## rutile TiO2, Tc substitutional on Ti (TcTi), charge -2, spin 3/2, about Cs symmetry, nucleus: O with 2 Ti at 1.87 to 2.01 Å and 1 Tc at 1.97 Å, 1.97 Å from the atom with the most spin
HSE06 results
remark: this charge is never the stable one
p-projected spin magnetization within the atom's PAW sphere: 0.009 electrons

## polar orthorhombic HfO2 (Pca2_1), Ti substitutional on Hf (TiHf), charge +2, spin 1, about C1 symmetry, nucleus: Hf with 7 O at 2.09 to 2.21 Å, 2.17 Å from the atom with the most spin
PBEsol on HSE06 geometries results
remark: a lower, rearranged state exists; the electron may be partly the host's own
atomic spin population (Voronoi partitioning): -0.010 electrons

## HCOOH* dissociation into HCOO* + H* on the Ru(0001) surface at an acac coverage of 2.5 nm⁻², 1.59 nm² cell, acac: acetylacetonate
RPBE//rev-vdW-DF2 results
remark: the top lies below the separated reactants or products
E_TS − E(separately adsorbed products): 1.40 eV

## β-Ga2O3 (C2/m) with V on 4.17% of the Ga sites (1.6×10²¹ cm⁻³), periodic array of neutral dopants, site beside 6 O, at the undoped r2SCAN lattice, site symmetry m, no spin-orbit coupling
TASK on r2SCAN geometries results
remark: not checked against measurements
calculated centroid of the second-lowest majority-spin V-d-derived gap state relative to E_VBM: 2.67 eV
calculated bottom of the second-lowest majority-spin V d level in the gap (above the valence band edge): 2.65 eV
calculated top of the second-lowest majority-spin V d level in the gap (above the valence band edge): 2.69 eV
occupancy of the second-lowest-lying majority-spin V d gap state: 100 %
share on V of the second-lowest majority-spin V d level in the gap: 86 %